First-principles data

Q: What does Boltzmann equation in r²SCAN+rVV10, with Tl's mass set to 114.8 give for Nd<sub>4</sub>TlRb<sub>3</sub>Te<sub>8</sub> in R-3m (temperature: 300, mass of: Tl, mass: 114.8)?
A: The share of the heat-carrying phonons' scattering that is by four-phonon collisions at 300 K by the Boltzmann equation in r2SCAN, with one element's mass changed is 18.6 %, the free path beyond which half of the heat is carried at 300 K by the Boltzmann equation in r2SCAN, with one element's mass changed is 7.4 nm, the lattice thermal conductivity along a at 300 K by the Boltzmann equation in r2SCAN, with one element's mass changed is 1.20 W/(m K), the lattice thermal conductivity along b at 300 K by the Boltzmann equation in r2SCAN, with one element's mass changed is 1.20 W/(m K) and the lattice thermal conductivity along c at 300 K by the Boltzmann equation in r2SCAN, with one element's mass changed is 0.98 W/(m K).